First-principles data

PbSe₃Si in R3m, rhombohedral | rev-vdW-DF2 | electronic DOS in a window of about ±0.2 eV centered on the Fermi energy 0.238 states/eV per atom
AlAs₆Ga₅ in R3, rhombohedral | PET-MAD-S 1.6 (machine-learned potential) | atomic volume 22.9 Å3/atom
La2TiFeO6 in P4/mmm | PET-OMat-S (machine-learned potential) | atomic volume 12.2 Å3/atom
CaHgOS in P63mc, -0.8% biaxial strain in the (0001) plane | LDA | E_strain 0.923 meV/atom | mean in-plane stress (negative in compression) -0.970 GPa
Al₃Ga₂InN₆ in P3m1, trigonal, -0.8% isotropic strain within the (101̄0) plane | PBE (remark: without LO-TO splitting) | highest optical phonon frequency at Γ 809 cm-1
Ru2PS in Pmm2 | PBEsol | electronic DOS in a window of about ±0.2 eV centered on the Fermi energy 0.575 states/eV per atom | Fermi velocity averaged over the Fermi surface 3.310 10⁵ m/s
MgNi₆Si₆ in P6/mmm, hexagonal | PBE | E_f -0.42 eV per atom
demicheleite-(Cl) (BiSCl) in Pnma, -1% biaxial strain in the (001) plane | r2SCAN+D3(BJ) | largest Cl–ligand distance in the first coordination shell 2.912 Å | out-of-plane strain normal to (001) 1.707 %